DFT results

monoclinic HfO<sub>2</sub>, phosphorus-on-oxygen substitution, O site with Hf coordination number 3 and average bond distance 2.08 Å, supercell moment 0 μB for charge +3, 1 μB for charge +2, metastable atomic arrangement for charge +3
functional: HSE06 + one-dimensional multiphonon theory
remark: it has rearranged away from the named sites; one charge is never the lowest (negative U); one vibration describes it poorly; the host also self-traps holes; the repulsion is overstated; such values missed their lab check badly, and real capture can be far faster
direct NMP hole capture cross section, 300 K, charge state +2: 5.9e-24 cm²
direct NMP hole capture cross section, 450 K, charge state +2: 8.1e-23 cm²
direct multiphonon hole capture coefficient at 300 K for the defect in charge state +2: 3.9e-17 cm³/s
thermal activation energy of σ<sub>p</sub> near 300 K, hole capture by the defect in charge state +2: 0.16 eV